Relaxed structures from a DFT study of interstitial H near the interface of pseudomorphic Al0.5Ga0.5N on GaN(0001)

They can include metastable forms and reference structures, such as a clean host or a free molecule. Learned potentials proposed many of the starting structures, and made any amorphous part.

A periodic cell (Al40Ga120HN160, charge -1), relaxed in r2SCAN:
321
Lattice="12.7344 0 0 0 11.0283 0 0 0 25.6158" pbc="T T T"
N -0.001 1.842 0.73
N 3.178 1.838 0.688
N 6.366 1.839 0.733
N 9.547 1.837 0.688
N 1.585 4.598 0.688
N 4.773 4.598 0.731
N 7.956 4.596 0.685
N 11.144 4.6 0.734
N 3.181 7.357 0.732
N 6.362 7.355 0.685
N 9.552 7.357 0.732
N 12.73 7.354 0.683
N 1.59 10.113 0.729
N 4.768 10.112 0.688
N 7.96 10.114 0.733
N 11.139 10.11 0.684
Ga 1.593 0.924 1.348
Ga 4.767 0.919 1.337
Ga 7.962 0.924 1.35
Ga 11.136 0.918 1.336
Ga 0.002 3.682 1.349
Ga 3.175 3.676 1.334
Ga 6.369 3.682 1.345
Ga 9.543 3.676 1.333
Ga 1.583 6.433 1.336
Ga 4.778 6.438 1.344
Ga 7.951 6.433 1.332
Ga 11.146 6.44 1.349
Ga 3.185 9.196 1.349
Ga 6.359 9.191 1.333
Ga 9.554 9.196 1.348
Ga 12.726 9.189 1.334
N 1.59 0.922 3.305
N 4.77 0.921 3.299
N 7.958 0.923 3.307
N 11.138 0.92 3.298
N -0.001 3.679 3.306
N 3.178 3.677 3.297
N 6.366 3.68 3.304
N 9.546 3.677 3.297
N 1.586 6.435 3.298
N 4.774 6.437 3.303
N 7.954 6.435 3.296
N 11.142 6.437 3.306
N 3.182 9.194 3.306
N 6.362 9.192 3.296
N 9.55 9.194 3.306
N 12.729 9.191 3.297
Ga 3.181 1.841 3.933
Ga 6.363 1.841 3.929
Ga 9.549 1.841 3.933
Ga 12.731 1.84 3.931
Ga 1.59 4.598 3.933
Ga 4.771 4.597 3.928
Ga 7.957 4.598 3.931
Ga 11.139 4.597 3.929
Ga 3.18 7.354 3.929
Ga 6.365 7.355 3.931
Ga 9.547 7.354 3.929
Ga 12.732 7.356 3.934
Ga 1.588 10.111 3.93
Ga 4.773 10.112 3.933
Ga 7.955 10.111 3.929
Ga 11.141 10.112 3.934
N 3.18 1.841 5.89
N 6.364 1.84 5.888
N 9.549 1.841 5.89
N 12.731 1.84 5.889
N 1.589 4.598 5.89
N 4.772 4.597 5.887
N 7.956 4.598 5.889
N 11.139 4.597 5.888
N 3.18 7.354 5.888
N 6.364 7.354 5.889
N 9.547 7.354 5.888
N 12.732 7.355 5.891
N 1.588 10.112 5.889
N 4.772 10.112 5.89
N 7.956 10.111 5.888
N 11.14 10.112 5.891
Ga 1.588 0.921 6.524
Ga 4.772 0.922 6.522
Ga 7.955 0.921 6.522
Ga 11.14 0.922 6.524
Ga 3.181 3.679 6.522
Ga 6.363 3.678 6.522
Ga 9.548 3.679 6.522
Ga 12.731 3.678 6.523
Ga 1.589 6.436 6.523
Ga 4.772 6.435 6.521
Ga 7.956 6.436 6.521
Ga 11.139 6.435 6.523
Ga 3.18 9.192 6.522
Ga 6.364 9.193 6.521
Ga 9.547 9.192 6.522
Ga 12.732 9.193 6.524
N 1.587 0.922 8.48
N 4.772 0.922 8.476
N 7.955 0.921 8.478
N 11.14 0.922 8.478
N 3.18 3.678 8.477
N 6.363 3.678 8.479
N 9.548 3.678 8.476
N 12.73 3.678 8.479
N 1.588 6.435 8.477
N 4.771 6.435 8.478
N 7.956 6.436 8.476
N 11.139 6.435 8.479
N 3.179 9.193 8.479
N 6.364 9.193 8.475
N 9.548 9.193 8.479
N 12.731 9.193 8.478
Ga 3.181 1.841 9.113
Ga 6.362 1.839 9.116
Ga 9.549 1.841 9.113
Ga 12.73 1.84 9.118
Ga 1.589 4.597 9.113
Ga 4.77 4.596 9.114
Ga 7.957 4.598 9.112
Ga 11.138 4.596 9.116
Ga 3.179 7.354 9.115
Ga 6.365 7.355 9.111
Ga 9.547 7.354 9.115
Ga 12.732 7.356 9.113
Ga 1.587 10.112 9.117
Ga 4.773 10.112 9.111
Ga 7.954 10.111 9.114
Ga 11.141 10.113 9.114
N 3.181 1.841 11.065
N 6.361 1.836 11.07
N 9.55 1.841 11.064
N 12.728 1.84 11.074
N 1.589 4.598 11.065
N 4.768 4.595 11.068
N 7.958 4.598 11.063
N 11.137 4.595 11.07
N -0.001 7.357 11.064
N 3.176 7.354 11.069
N 6.366 7.356 11.062
N 9.547 7.354 11.069
N 1.585 10.112 11.072
N 4.774 10.112 11.062
N 7.953 10.11 11.067
N 11.142 10.115 11.066
Ga 1.589 0.923 11.707
Ga 4.768 0.918 11.714
Ga 7.959 0.92 11.703
Ga 11.137 0.922 11.718
Ga 3.177 3.676 11.714
Ga 6.365 3.678 11.7
Ga 9.546 3.676 11.713
Ga 12.732 3.68 11.708
Ga 1.585 6.433 11.712
Ga 4.773 6.436 11.699
Ga 7.954 6.434 11.71
Ga 11.142 6.435 11.701
Ga 3.182 9.195 11.701
Ga 6.362 9.192 11.711
Ga 9.549 9.196 11.701
Ga 12.729 9.192 11.715
N 7.991 0.936 13.65
N 6.395 3.693 13.645
N 4.802 6.454 13.644
N 11.175 6.451 13.647
N 3.211 9.215 13.648
N 9.581 9.217 13.647
N 1.619 0.942 13.656
N 4.737 0.899 13.673
N 11.108 0.907 13.68
N 0.027 3.698 13.657
N 3.146 3.659 13.673
N 9.517 3.659 13.672
N 1.554 6.415 13.671
N 7.928 6.419 13.668
N 6.333 9.175 13.669
N 12.7 9.176 13.677
Al 3.182 1.842 14.27
Ga 6.365 1.833 14.267
Al 9.545 1.843 14.271
Ga 12.732 1.844 14.283
Al 1.59 4.597 14.27
Ga 4.772 4.597 14.27
Al 7.956 4.597 14.257
Ga 11.137 4.598 14.284
Ga 3.177 7.358 14.265
Al 6.364 7.355 14.255
Ga 9.557 7.36 14.264
Al 12.732 7.355 14.263
Ga 1.591 10.115 14.279
Al 4.774 10.108 14.268
Ga 7.955 10.109 14.282
Al 11.139 10.116 14.265
N 7.919 4.578 16.138
N 6.331 7.33 16.137
N 3.151 1.823 16.161
N 6.394 1.836 16.209
N 9.509 1.826 16.163
N 0.026 1.863 16.236
N 1.558 4.578 16.161
N 4.802 4.613 16.213
N 11.162 4.615 16.238
N 12.701 7.34 16.153
N 3.196 7.38 16.207
N 9.599 7.384 16.204
N 1.618 10.135 16.233
N 4.742 10.082 16.159
N 7.983 10.118 16.234
N 11.11 10.102 16.156
Al 1.595 0.931 16.807
Ga 4.766 0.906 16.81
Al 7.958 0.914 16.805
Ga 11.127 0.926 16.813
Al -0.001 3.687 16.809
Ga 3.185 3.68 16.831
Al 6.367 3.661 16.778
Ga 9.517 3.685 16.837
Ga 1.582 6.433 16.807
Al 4.763 6.444 16.776
Ga 7.966 6.441 16.777
Al 11.147 6.441 16.8
Al 3.184 9.195 16.801
Ga 6.356 9.161 16.835
Al 9.557 9.198 16.8
Ga 12.723 9.192 16.808
N 6.392 3.608 18.634
N 4.732 6.49 18.633
N 7.993 0.916 18.697
N 1.623 0.951 18.698
N 0.026 3.707 18.7
N 8.019 6.47 18.689
N 11.194 6.459 18.691
N 3.203 9.22 18.694
N 9.599 9.23 18.691
N 4.735 0.875 18.766
N 11.104 0.92 18.77
N 3.166 3.668 18.78
N 9.47 3.684 18.788
N 1.546 6.419 18.764
N 6.332 9.118 18.787
N 12.7 9.182 18.766
Al 3.187 1.848 19.335
Ga 6.37 1.819 19.324
Ga 0.003 1.857 19.337
Al 9.524 1.856 19.337
Al 1.596 4.595 19.335
Ga 11.119 4.604 19.335
Ga 3.175 7.364 19.325
Ga 9.582 7.375 19.319
Al 12.729 7.354 19.334
Ga 1.598 10.126 19.335
Al 4.777 10.079 19.337
Ga 7.952 10.085 19.335
Al 11.136 10.124 19.334
Ga 4.877 4.655 19.363
Al 7.818 4.677 19.377
Al 6.367 7.194 19.377
H 6.388 5.529 19.957
N 3.14 1.814 21.231
N 9.518 1.816 21.233
N 1.548 4.578 21.231
N 12.697 7.335 21.23
N 4.734 10.096 21.234
N 11.107 10.091 21.23
N 0.029 1.859 21.302
N 6.395 1.859 21.298
N 7.958 4.555 21.29
N 11.177 4.617 21.302
N 3.213 7.372 21.298
N 6.329 7.376 21.289
N 9.582 7.375 21.295
N 1.619 10.129 21.301
N 7.993 10.136 21.303
N 4.769 4.595 21.351
Al 1.593 0.922 21.866
Ga 4.763 0.92 21.861
Al 7.962 0.928 21.864
Ga 11.131 0.915 21.863
Al 0.001 3.685 21.864
Ga 3.16 3.666 21.873
Al 6.368 3.686 21.877
Ga 9.555 3.667 21.876
Ga 1.584 6.429 21.862
Al 4.782 6.434 21.877
Ga 7.942 6.427 21.873
Al 11.142 6.438 21.863
Al 3.188 9.194 21.865
Ga 6.357 9.205 21.876
Al 9.551 9.194 21.863
Ga 12.723 9.187 21.862
N 1.623 0.94 23.765
N 4.736 0.904 23.829
N 7.994 0.945 23.766
N 11.107 0.899 23.829
N 0.033 3.699 23.765
N 3.136 3.653 23.843
N 6.4 3.696 23.778
N 9.525 3.653 23.845
N 1.554 6.415 23.829
N 7.926 6.418 23.841
N 4.805 6.458 23.778
N 11.177 6.457 23.765
N 3.217 9.214 23.766
N 6.331 9.186 23.845
N 9.585 9.214 23.765
N 12.698 9.172 23.827
Ga 0.002 1.843 24.388
Al 3.176 1.838 24.401
Ga 6.369 1.842 24.391
Al 9.548 1.838 24.402
Al 1.584 4.595 24.401
Ga 4.773 4.597 24.386
Al 7.958 4.594 24.395
Ga 11.147 4.601 24.393
Ga 3.185 7.358 24.391
Al 6.363 7.359 24.395
Ga 9.554 7.358 24.39
Al 12.729 7.352 24.396
Ga 1.594 10.113 24.388
Al 4.769 10.114 24.401
Ga 7.963 10.119 24.392
Al 11.138 10.109 24.397

A periodic cell (Al40Ga120HN160, charge -1), relaxed in r2SCAN:
321
Lattice="12.7344 0 0 0 11.0283 0 0 0 25.6158" pbc="T T T"
N 0 1.836 0.731
N 3.178 1.836 0.69
N 6.37 1.838 0.735
N 9.549 1.834 0.685
N 1.588 4.59 0.689
N 4.776 4.592 0.734
N 7.957 4.589 0.69
N 11.143 4.594 0.731
N 3.183 7.35 0.733
N 6.365 7.348 0.687
N 9.553 7.352 0.735
N 12.729 7.35 0.689
N 1.59 10.109 0.734
N 4.772 10.107 0.687
N 7.962 10.109 0.733
N 11.14 10.106 0.685
Ga 4.769 0.914 1.334
Ga 11.136 0.913 1.336
Ga 0.003 3.676 1.349
Ga 3.177 3.671 1.339
Ga 9.545 3.67 1.337
Ga 1.585 6.428 1.335
Ga 4.779 6.434 1.346
Ga 7.953 6.428 1.335
Ga 3.188 9.191 1.346
Ga 6.361 9.185 1.333
Ga 12.727 9.185 1.338
Ga 1.595 0.92 1.35
Ga 7.964 0.92 1.35
Ga 6.371 3.677 1.351
Ga 11.146 6.434 1.351
Ga 9.556 9.192 1.35
N 1.592 0.918 3.307
N 4.772 0.916 3.298
N 7.96 0.918 3.307
N 11.139 0.915 3.298
N 0 3.674 3.307
N 3.18 3.673 3.301
N 6.368 3.675 3.308
N 9.548 3.672 3.299
N 1.588 6.429 3.299
N 4.776 6.432 3.305
N 7.956 6.43 3.298
N 11.143 6.431 3.308
N 3.184 9.189 3.305
N 6.364 9.187 3.297
N 9.552 9.189 3.307
N 12.73 9.187 3.3
Ga 3.183 1.836 3.935
Ga 6.365 1.835 3.931
Ga 9.551 1.836 3.936
Ga 12.732 1.835 3.932
Ga 1.591 4.593 3.935
Ga 4.773 4.593 3.931
Ga 7.959 4.594 3.935
Ga 11.14 4.592 3.932
Ga 3.181 7.349 3.929
Ga 9.549 7.349 3.931
Ga 0 7.35 3.935
Ga 6.367 7.35 3.933
Ga 1.59 10.106 3.931
Ga 4.775 10.107 3.933
Ga 7.957 10.106 3.931
Ga 11.142 10.108 3.936
N 3.182 1.836 5.892
N 6.366 1.835 5.89
N 9.55 1.836 5.892
N 12.732 1.836 5.89
N 1.59 4.593 5.892
N 4.774 4.593 5.89
N 7.958 4.593 5.892
N 11.141 4.592 5.891
N 3.182 7.349 5.889
N 6.366 7.35 5.891
N 9.549 7.35 5.89
N 12.733 7.35 5.892
N 1.59 10.107 5.89
N 4.774 10.107 5.89
N 7.957 10.107 5.89
N 11.142 10.107 5.893
Ga 1.589 0.916 6.524
Ga 4.774 0.917 6.523
Ga 7.957 0.916 6.524
Ga 11.141 0.917 6.525
Ga 3.182 3.674 6.524
Ga 6.365 3.674 6.524
Ga 9.55 3.674 6.525
Ga 12.732 3.674 6.525
Ga 1.59 6.431 6.524
Ga 4.773 6.431 6.523
Ga 7.958 6.431 6.524
Ga 11.14 6.43 6.524
Ga -0.001 9.188 6.524
Ga 3.182 9.187 6.523
Ga 6.366 9.188 6.523
Ga 9.549 9.188 6.524
N 1.589 0.917 8.48
N 4.774 0.917 8.477
N 7.958 0.917 8.48
N 11.141 0.917 8.479
N 3.182 3.674 8.478
N 6.365 3.674 8.48
N 9.55 3.674 8.479
N 12.731 3.674 8.482
N 1.59 6.43 8.478
N 4.773 6.43 8.48
N 7.958 6.431 8.478
N 11.14 6.43 8.481
N 3.181 9.188 8.48
N 6.366 9.188 8.477
N 9.549 9.187 8.481
N 12.732 9.187 8.479
Ga 3.183 1.836 9.113
Ga 6.364 1.835 9.115
Ga 9.55 1.837 9.116
Ga 12.731 1.836 9.118
Ga 1.591 4.593 9.115
Ga 4.772 4.591 9.117
Ga 7.958 4.593 9.115
Ga 11.14 4.592 9.12
Ga -0.001 7.35 9.115
Ga 3.18 7.349 9.116
Ga 6.367 7.35 9.113
Ga 9.548 7.348 9.117
Ga 1.588 10.106 9.117
Ga 4.775 10.107 9.113
Ga 7.957 10.106 9.117
Ga 11.142 10.108 9.114
N 3.184 1.836 11.063
N 6.363 1.834 11.069
N 9.552 1.839 11.067
N 12.729 1.836 11.073
N 1.591 4.593 11.066
N 4.771 4.588 11.072
N 7.96 4.593 11.066
N 11.138 4.592 11.075
N -0.001 7.35 11.066
N 3.178 7.347 11.07
N 6.368 7.35 11.064
N 9.547 7.347 11.071
N 1.586 10.106 11.071
N 4.776 10.108 11.063
N 7.957 10.106 11.071
N 11.143 10.109 11.066
Ga 1.591 0.919 11.703
Ga 4.772 0.916 11.713
Ga 7.959 0.92 11.703
Ga 11.139 0.916 11.716
Ga -0.001 3.676 11.709
Ga 3.178 3.67 11.715
Ga 6.368 3.672 11.705
Ga 9.546 3.674 11.719
Ga 1.587 6.428 11.715
Ga 4.775 6.43 11.701
Ga 7.956 6.429 11.715
Ga 11.142 6.432 11.709
Ga 3.183 9.188 11.7
Ga 6.364 9.187 11.711
Ga 9.552 9.187 11.703
Ga 12.729 9.185 11.714
N 1.621 0.939 13.649
N 7.99 0.941 13.649
N 4.805 6.445 13.646
N 3.211 9.206 13.645
N 9.585 9.203 13.649
N 4.743 0.899 13.671
N 11.11 0.9 13.678
N 0.029 3.694 13.658
N 3.147 3.651 13.675
N 6.401 3.688 13.651
N 9.518 3.659 13.681
N 1.556 6.411 13.675
N 7.927 6.411 13.674
N 11.171 6.45 13.658
N 6.338 9.171 13.669
N 12.699 9.167 13.673
Ga 0.001 1.839 14.281
Al 3.184 1.832 14.27
Ga 6.365 1.833 14.284
Al 9.549 1.839 14.267
Al 1.592 4.594 14.271
Ga 4.775 4.585 14.269
Al 7.955 4.595 14.273
Ga 11.142 4.596 14.284
Al -0.001 7.349 14.271
Ga 3.182 7.349 14.272
Al 6.366 7.349 14.258
Ga 9.547 7.35 14.286
Ga 1.587 10.11 14.266
Al 4.774 10.107 14.257
Ga 7.966 10.112 14.266
Al 11.142 10.107 14.265
N 6.329 7.33 16.14
N 4.741 10.082 16.138
N 3.152 1.805 16.16
N 6.393 1.842 16.236
N 9.52 1.826 16.158
N 0.027 1.859 16.234
N 1.561 4.575 16.163
N 4.803 4.588 16.211
N 7.919 4.578 16.165
N 11.171 4.615 16.238
N 12.702 7.33 16.163
N 3.212 7.365 16.215
N 9.572 7.367 16.239
N 1.605 10.132 16.208
N 8.008 10.136 16.206
N 11.111 10.092 16.155
Al 1.593 0.919 16.803
Ga 4.766 0.885 16.837
Al 7.967 0.921 16.802
Ga 11.133 0.916 16.809
Al 0.005 3.683 16.808
Ga 3.176 3.658 16.812
Al 6.367 3.666 16.807
Ga 9.537 3.678 16.814
Ga 1.595 6.432 16.833
Al 4.777 6.413 16.779
Ga 7.927 6.437 16.838
Al 11.143 6.439 16.811
Al 3.173 9.196 16.778
Ga 6.376 9.193 16.778
Al 9.557 9.194 16.802
Ga 12.726 9.184 16.808
N 4.802 6.361 18.636
N 3.142 9.243 18.634
N 1.613 0.944 18.695
N 8.009 0.953 18.692
N 0.032 3.703 18.7
N 6.403 3.668 18.699
N 11.17 6.459 18.702
N 6.429 9.222 18.69
N 9.604 9.211 18.692
N 4.742 0.842 18.789
N 11.109 0.906 18.768
N 3.145 3.627 18.768
N 9.514 3.672 18.771
N 1.575 6.42 18.781
N 7.88 6.435 18.789
N 12.69 9.171 18.765
Ga 0.008 1.85 19.337
Al 3.187 1.803 19.339
Ga 6.362 1.809 19.337
Al 9.545 1.848 19.336
Al 1.597 4.6 19.337
Ga 4.78 4.571 19.326
Al 7.934 4.608 19.338
Ga 11.148 4.609 19.338
Al 0.006 7.346 19.336
Ga 9.529 7.356 19.336
Ga 1.584 10.116 19.326
Ga 7.992 10.127 19.321
Al 11.139 10.106 19.336
Ga 3.287 7.407 19.364
Al 6.229 7.429 19.379
Al 4.777 9.946 19.378
H 4.798 8.28 19.958
N 3.143 1.82 21.236
N 9.517 1.815 21.231
N 1.55 4.566 21.233
N 7.928 4.568 21.235
N 12.692 7.33 21.233
N 11.107 10.087 21.231
N 0.029 1.852 21.302
N 6.402 1.86 21.305
N 4.805 4.611 21.3
N 11.173 4.611 21.304
N 6.367 7.308 21.291
N 9.587 7.37 21.303
N 1.623 10.124 21.3
N 4.739 10.128 21.291
N 7.992 10.127 21.297
N 3.179 7.347 21.352
Al 1.598 0.917 21.867
Ga 4.767 0.929 21.878
Al 7.961 0.918 21.865
Ga 11.133 0.91 21.864
Al 0.003 3.674 21.867
Ga 3.172 3.672 21.863
Al 6.372 3.68 21.865
Ga 9.541 3.667 21.864
Ga 1.57 6.419 21.874
Al 4.777 6.438 21.878
Ga 7.964 6.419 21.877
Al 11.145 6.437 21.866
Al 3.192 9.186 21.878
Ga 6.352 9.18 21.874
Al 9.552 9.19 21.865
Ga 12.728 9.181 21.863
N 1.627 0.938 23.768
N 4.741 0.91 23.847
N 7.995 0.938 23.766
N 11.107 0.895 23.829
N 0.033 3.692 23.767
N 3.146 3.656 23.831
N 6.404 3.697 23.768
N 9.517 3.652 23.83
N 1.546 6.405 23.844
N 4.809 6.449 23.78
N 7.935 6.406 23.847
N 11.177 6.451 23.767
N 3.215 9.21 23.78
N 6.336 9.17 23.843
N 9.586 9.209 23.766
N 12.698 9.167 23.83
Ga 0.003 1.837 24.39
Al 3.179 1.838 24.403
Ga 6.373 1.843 24.393
Al 9.548 1.833 24.398
Al 1.585 4.59 24.403
Ga 4.779 4.594 24.392
Al 7.958 4.59 24.404
Ga 11.146 4.596 24.39
Ga 3.182 7.349 24.388
Al 6.368 7.346 24.397
Al 12.728 7.347 24.403
Ga 9.557 7.353 24.394
Ga 1.594 10.11 24.393
Al 4.772 10.111 24.397
Ga 7.964 10.111 24.392
Al 11.139 10.104 24.398

A periodic cell (Al40Ga120HN160, charge -1), relaxed in r2SCAN:
321
Lattice="12.7344 0 0 0 11.0283 0 0 0 25.6158" pbc="T T T"
N 3.177 1.837 0.685
N 6.367 1.839 0.731
N 9.547 1.839 0.689
N 12.731 1.841 0.735
N 1.584 4.596 0.687
N 4.774 4.598 0.731
N 7.955 4.596 0.688
N 11.141 4.597 0.73
N 3.179 7.355 0.734
N 6.364 7.353 0.689
N 9.55 7.354 0.731
N 12.728 7.352 0.685
N 1.589 10.109 0.735
N 4.77 10.107 0.688
N 7.958 10.109 0.735
N 11.137 10.109 0.686
Ga 1.593 0.923 1.347
Ga 4.767 0.917 1.332
Ga 7.961 0.923 1.347
Ga 11.134 0.916 1.339
Ga 0.001 3.681 1.35
Ga 3.175 3.674 1.332
Ga 6.368 3.679 1.345
Ga 9.543 3.675 1.337
Ga 1.582 6.431 1.337
Ga 4.777 6.437 1.346
Ga 7.951 6.431 1.337
Ga 11.144 6.437 1.348
Ga 6.359 9.188 1.338
Ga 9.553 9.193 1.349
Ga 12.725 9.187 1.337
Ga 3.185 9.194 1.351
N 1.589 0.921 3.306
N 4.77 0.919 3.296
N 7.957 0.921 3.306
N 11.137 0.918 3.3
N 3.177 3.676 3.296
N 6.365 3.678 3.304
N 9.546 3.676 3.299
N 12.732 3.678 3.307
N 1.585 6.433 3.299
N 4.773 6.436 3.305
N 7.954 6.433 3.299
N 11.14 6.435 3.306
N 3.181 9.192 3.308
N 6.362 9.19 3.3
N 9.549 9.192 3.307
N 12.728 9.189 3.299
Ga 3.181 1.84 3.932
Ga 6.362 1.838 3.929
Ga 9.548 1.839 3.935
Ga 12.73 1.838 3.931
Ga 1.589 4.596 3.934
Ga 4.771 4.595 3.928
Ga 7.956 4.596 3.934
Ga 11.138 4.596 3.932
Ga 3.179 7.352 3.93
Ga 6.364 7.353 3.934
Ga 9.546 7.352 3.932
Ga 12.731 7.353 3.935
Ga 1.587 10.11 3.931
Ga 4.772 10.112 3.934
Ga 7.955 10.11 3.931
Ga 11.14 10.11 3.936
N 3.18 1.839 5.89
N 6.363 1.838 5.888
N 9.547 1.839 5.892
N 12.73 1.839 5.89
N 1.588 4.596 5.891
N 4.771 4.595 5.888
N 7.955 4.596 5.891
N 11.138 4.596 5.89
N 3.179 7.353 5.889
N 6.364 7.353 5.891
N 9.547 7.353 5.89
N 12.73 7.353 5.892
N 1.587 10.11 5.89
N 4.772 10.11 5.891
N 7.955 10.11 5.89
N 11.139 10.11 5.892
Ga 1.587 0.92 6.523
Ga 4.772 0.92 6.523
Ga 7.954 0.919 6.523
Ga 11.139 0.92 6.524
Ga 3.18 3.677 6.523
Ga 6.363 3.676 6.523
Ga 9.547 3.677 6.524
Ga 12.73 3.676 6.524
Ga 1.588 6.434 6.524
Ga 4.771 6.433 6.522
Ga 7.955 6.434 6.524
Ga 11.138 6.434 6.525
Ga 3.179 9.191 6.523
Ga 6.364 9.191 6.523
Ga 9.546 9.191 6.525
Ga 12.73 9.191 6.525
N 1.587 0.919 8.48
N 4.771 0.919 8.478
N 7.955 0.919 8.48
N 11.138 0.919 8.479
N 3.179 3.677 8.477
N 6.363 3.676 8.479
N 9.547 3.676 8.478
N 12.729 3.676 8.481
N 1.587 6.434 8.478
N 4.771 6.434 8.479
N 7.956 6.434 8.478
N 11.138 6.434 8.482
N 3.178 9.191 8.48
N 6.363 9.191 8.478
N 9.547 9.191 8.482
N 12.729 9.191 8.479
Ga 3.18 1.839 9.113
Ga 6.362 1.838 9.116
Ga 9.548 1.839 9.115
Ga 12.728 1.837 9.117
Ga 1.588 4.596 9.114
Ga 4.77 4.595 9.115
Ga 7.956 4.596 9.114
Ga 11.137 4.596 9.117
Ga 3.178 7.352 9.115
Ga 6.364 7.353 9.113
Ga 9.546 7.353 9.118
Ga 12.731 7.354 9.116
Ga 1.586 10.109 9.117
Ga 4.772 10.11 9.114
Ga 7.954 10.109 9.117
Ga 11.139 10.111 9.118
N 3.181 1.839 11.064
N 6.361 1.836 11.069
N 9.55 1.839 11.066
N 12.727 1.836 11.071
N 1.588 4.598 11.065
N 4.768 4.594 11.069
N 7.958 4.597 11.065
N 11.136 4.596 11.072
N 3.176 7.351 11.069
N 6.365 7.353 11.063
N 9.545 7.353 11.073
N 12.731 7.356 11.068
N 1.584 10.108 11.071
N 4.773 10.108 11.066
N 7.953 10.108 11.072
N 11.14 10.112 11.07
Ga 1.588 0.92 11.704
Ga 4.769 0.917 11.712
Ga 7.957 0.919 11.705
Ga 11.136 0.919 11.72
Ga 3.176 3.676 11.711
Ga 6.364 3.677 11.7
Ga 9.546 3.674 11.714
Ga 12.73 3.676 11.703
Ga 1.585 6.435 11.713
Ga 4.772 6.435 11.702
Ga 7.953 6.434 11.713
Ga 11.139 6.435 11.707
Ga 3.178 9.19 11.704
Ga 6.363 9.188 11.714
Ga 9.548 9.193 11.709
Ga 12.728 9.191 11.72
N 0.023 3.692 13.649
N 6.397 3.696 13.645
N 4.803 6.453 13.647
N 3.207 9.205 13.65
N 1.618 0.937 13.65
N 4.74 0.897 13.67
N 7.989 0.937 13.651
N 11.108 0.903 13.683
N 3.145 3.66 13.669
N 9.519 3.656 13.673
N 1.554 6.42 13.672
N 7.925 6.419 13.672
N 11.17 6.454 13.656
N 6.336 9.168 13.674
N 9.579 9.212 13.658
N 12.699 9.176 13.682
Ga 0.001 1.839 14.286
Al 3.18 1.838 14.258
Ga 6.365 1.838 14.272
Al 9.545 1.838 14.271
Al 1.581 4.599 14.253
Ga 4.773 4.597 14.271
Al 7.96 4.598 14.253
Ga 11.14 4.597 14.28
Al 6.362 7.349 14.268
Ga 3.182 7.35 14.282
Ga 9.547 7.356 14.282
Al 12.73 7.356 14.268
Ga 1.592 10.114 14.287
Al 4.771 10.1 14.255
Ga 7.954 10.113 14.285
Al 11.139 10.113 14.272
N 3.151 1.819 16.139
N 1.535 4.587 16.133
N 7.937 4.584 16.134
N 4.738 10.064 16.134
N 9.511 1.82 16.164
N 0.033 1.856 16.241
N 6.392 1.855 16.215
N 4.801 4.608 16.213
N 11.166 4.618 16.232
N 6.329 7.323 16.159
N 12.695 7.342 16.159
N 3.21 7.359 16.235
N 9.576 7.377 16.235
N 1.623 10.132 16.241
N 7.98 10.13 16.239
N 11.106 10.096 16.163
Al 1.614 0.934 16.829
Ga 4.764 0.893 16.784
Al 7.946 0.93 16.825
Ga 11.132 0.921 16.818
Al -0.001 3.683 16.804
Ga 3.156 3.68 16.783
Al 6.38 3.685 16.782
Ga 9.536 3.675 16.81
Ga 1.576 6.427 16.809
Al 4.776 6.416 16.824
Ga 7.948 6.426 16.81
Al 11.143 6.442 16.805
Al 3.187 9.183 16.807
Ga 6.352 9.176 16.812
Al 9.549 9.201 16.809
Ga 12.726 9.195 16.816
N 6.466 3.734 18.636
N 4.744 0.796 18.695
N 1.669 0.966 18.719
N 7.967 0.954 18.712
N 0.012 3.702 18.695
N 3.062 3.709 18.694
N 4.807 6.417 18.711
N 11.173 6.463 18.698
N 3.209 9.182 18.698
N 9.582 9.222 18.701
N 11.111 0.91 18.773
N 9.526 3.661 18.767
N 1.538 6.428 18.765
N 7.937 6.421 18.767
N 6.339 9.143 18.767
N 12.702 9.188 18.772
Ga 0.033 1.845 19.337
Al 9.527 1.836 19.337
Al 1.56 4.606 19.324
Al 7.962 4.597 19.327
Ga 11.143 4.603 19.338
Ga 3.195 7.329 19.337
Al 6.352 7.323 19.338
Ga 9.553 7.369 19.337
Al 12.724 7.365 19.337
Ga 1.616 10.138 19.337
Al 4.768 10.073 19.324
Ga 7.949 10.131 19.336
Al 11.135 10.118 19.338
Al 3.313 1.913 19.38
Ga 6.263 1.895 19.369
Ga 4.772 4.475 19.369
H 4.754 2.745 19.956
N 9.517 1.818 21.235
N 1.551 4.575 21.227
N 7.918 4.574 21.229
N 6.331 7.336 21.236
N 12.692 7.332 21.232
N 4.736 10.088 21.227
N 11.103 10.089 21.234
N 3.109 1.797 21.288
N 0.022 1.857 21.305
N 11.169 4.615 21.304
N 3.206 7.376 21.306
N 9.579 7.369 21.303
N 1.613 10.123 21.305
N 7.992 10.122 21.304
N 6.429 1.836 21.355
N 4.802 4.652 21.355
Al 1.576 0.913 21.88
Ga 4.764 0.923 21.87
Al 7.973 0.913 21.878
Ga 11.13 0.918 21.864
Al 0.003 3.679 21.866
Ga 3.179 3.667 21.87
Al 6.36 3.674 21.874
Ga 9.534 3.67 21.864
Ga 1.581 6.426 21.863
Ga 7.943 6.426 21.864
Al 11.143 6.435 21.867
Al 4.774 6.452 21.88
Al 3.182 9.198 21.865
Ga 6.356 9.19 21.862
Al 9.552 9.19 21.867
Ga 12.722 9.184 21.864
N 1.612 0.934 23.782
N 4.738 0.897 23.84
N 8.003 0.934 23.78
N 11.105 0.899 23.831
N 0.032 3.697 23.767
N 3.142 3.659 23.84
N 6.402 3.699 23.777
N 9.513 3.656 23.831
N 1.552 6.414 23.83
N 7.921 6.414 23.831
N 4.807 6.468 23.781
N 11.175 6.453 23.766
N 3.214 9.214 23.767
N 6.331 9.173 23.831
N 9.585 9.209 23.767
N 12.694 9.168 23.83
Al 3.174 1.835 24.395
Ga 6.372 1.838 24.385
Al 9.548 1.836 24.404
Ga 12.732 1.841 24.395
Al 1.585 4.595 24.4
Ga 4.776 4.603 24.385
Al 7.953 4.594 24.401
Ga 11.144 4.597 24.389
Ga 3.182 7.36 24.393
Al 6.362 7.356 24.402
Ga 9.552 7.354 24.389
Al 12.727 7.35 24.398
Ga 1.59 10.11 24.394
Al 4.769 10.109 24.4
Ga 7.963 10.11 24.394
Al 11.136 10.108 24.399
